orthorhombic-II ZrO2: calculated and measured properties

Bulk modulus: calculated: the RPA on the bulk modulus (on r²SCAN's orbitals) 255 GPa; r2SCAN 240 GPa; PBEsol 247 GPa; AFQMC on the volume (with the RPA's size correction and r²SCAN's curve) 235 GPa; PBE 208 GPa | lab: 332 GPa (cotunnite); 316 GPa (OII)